bare a-InGaZnO4 surface, surface Zn atom (bonded to 3 O, and to Cl of the adsorbate; 1.5 Å below the adsorbate-free surface's top heavy atom; one of 2 alike) beside reacted HCl (split into Cl (on Zn) and H (on O)), surface concentration Γ = 0.86 nm⁻²; r²SCAN ΔSCF on r²SCAN+rVV10 geometries (remark: its lab check passed, but had no case like this; one small patch, and a learned potential made the glass; its calibration, in a metal, may not carry over; other products may be lower); Zn 2p3/2 BE (vs. E_vac of the adsorbate-free surface, one-point calibration to experiment): 1027.50 eV